First-principles data

HSE06 (relaxed in HSE06) gives absorbed moisture (a single H2O, molecular or as two -OH groups) in amorphous indium-gallium-zinc oxide with a metal atom ratio of 5:1:6 (at a site beside a void where it rests at charge 0 as a whole molecule, with O bonded to Zn at 2.05 Å, Zn at 2.29 Å) (remark: a learned potential made the glass; not checked against measurements, and a related check on crystals missed; one site in one model) a total energy of the two-hydroxyl configuration minus that of the molecular configuration of 0.03 eV.
DD-PBE0 predicts that absorbed moisture (a single H2O, molecular or as two -OH groups) in amorphous indium-gallium-zinc oxide with a metal atom ratio of 1:3:6 (at a site beside a void where it rests at charge 0 as two hydroxyls, with O bonded to Zn at 2.02 Å, Zn at 2.12 Å, In at 2.28 Å, and O bonded to Zn at 1.97 Å, Ga at 1.99 Å) (remark: a learned potential made the glass; not checked against measurements, and a related check on crystals missed; one site in one model) has a total energy of the two-hydroxyl configuration minus that of the molecular configuration of -0.38 eV.
HSE06 (relaxed in HSE06) gives one added water molecule (whole or as two hydroxyls) in amorphous In-Ga oxide (In:Ga = 1:1) (at a site beside a void where it rests at charge 0 as two hydroxyls, with O bonded to In at 2.15 Å, Ga at 2.19 Å, In at 2.34 Å, and O bonded to In at 2.21 Å, In at 2.29 Å) (remark: a learned potential made the glass; not checked against measurements, and a related check on crystals missed; one site in one model) a total energy of the two-hydroxyl configuration minus that of the molecular configuration of -0.23 eV.
hybrid DFT (HSE06) gives an interstitial H2O (molecular or as 2 OH) in amorphous InGaZnO₄ quenched at 3 K/ps (at a site beside a void where it rests at charge 0 as two hydroxyls, with O bonded to In at 2.18 Å, In at 2.31 Å, Zn at 2.38 Å, and O bonded to Zn at 2.05 Å, In at 2.12 Å, In at 2.38 Å) (remark: a learned potential made the glass; not checked against measurements, and a related check on crystals missed; one site in one model) a total energy of the two-hydroxyl configuration minus that of the molecular configuration of -0.16 eV.
HSE06 (relaxed in HSE06) predicts that one added water molecule (whole or as two hydroxyls) in amorphous In-Ga oxide (In:Ga = 1:2) (at a site beside a void where it rests at charge 0 as two hydroxyls, with O bonded to Ga at 1.85 Å, Ga at 1.87 Å, and O bonded to In at 2.18 Å, In at 2.22 Å, Ga at 2.25 Å) (remark: a learned potential made the glass; not checked against measurements, and a related check on crystals missed; one site in one model) has a total energy of the two-hydroxyl configuration minus that of the molecular configuration of -0.48 eV.
HISS gives absorbed moisture (a single H2O, molecular or as two -OH groups) in amorphous indium-gallium-zinc oxide with a metal atom ratio of 1:3:2 (mean over sites beside voids) (remark: a learned potential made the glass; not checked against measurements, and a related check on crystals missed) a total energy of the two-hydroxyl configuration minus that of the molecular configuration of -0.50 eV.
HSE06 (relaxed in HSE06) gives absorbed moisture (a single H2O, molecular or as two -OH groups) in amorphous indium-gallium-zinc oxide with a metal atom ratio of 1:4:1 (at a site beside a void where it rests at charge 0 as two hydroxyls, with O bonded to Ga at 1.90 Å, Zn at 2.08 Å, In at 2.38 Å, and O bonded to Zn at 1.96 Å, Zn at 2.11 Å, In at 2.28 Å) (remark: a learned potential made the glass; not checked against measurements, and a related check on crystals missed; one site in one model; includes a lasting rearrangement of the glass) a total energy of the two-hydroxyl configuration minus that of the molecular configuration of -0.13 eV.
hybrid DFT (HSE06) predicts that absorbed moisture (a single H2O, molecular or as two -OH groups) in amorphous indium-gallium-zinc oxide with a metal atom ratio of 5:1:3 (at a site beside a void where it rests at charge 0 as two hydroxyls, with O bonded to Zn at 1.93 Å, In at 2.14 Å, and O bonded to In at 2.18 Å, Zn at 2.22 Å, In at 2.25 Å) (remark: a learned potential made the glass; not checked against measurements, and a related check on crystals missed; one site in one model) has a total energy of the two-hydroxyl configuration minus that of the molecular configuration of -0.36 eV.